Simulation summary

We ran GGA-PBEsol on the (100) surface of Rb2PBr5 in I4mm (15.4 Å film) and found that its ionisation energy is 5.82 eV.

We ran GGA-PBEsol on FrInO2(110) surface in I-42d (film thickness 20.2 Å) and found that its ionisation energy is 4.53 eV.

When Pb2FeBiO6(010) surface in C2/m (film thickness 8.5 Å) is calculated with r²SCAN (remark: not the ground state), the ionisation energy is 5.74 eV.

When the (110) surface of MnGa2O4 in C2/m (8.6 Å film) is calculated with HSE (remark: not the ground state), the ionisation energy is 5.70 eV.